Computed values

We ran GLLB-SC on Si2CGe [I-42d] (+2% biaxial strain in the (001) plane) and found that its electron band mass is 0.27 m_e. When ordered Ga0.5Al0.5N [Pm, #6] (-1.2% biaxial strain in the (010) plane) is calculated with PBEsol, the electron band mass is 0.25 m_e. When ZnSiN2 [R-3m, #166] (+3.6% shear strain between [0001] and [11-20]) is calculated with LDA, the electron band mass is 0.38 m_e. When CdZnSSe [P3m1] (-1.5% biaxial strain in the (11-20) plane) is calculated with PBE, the electron band mass is 0.10 m_e.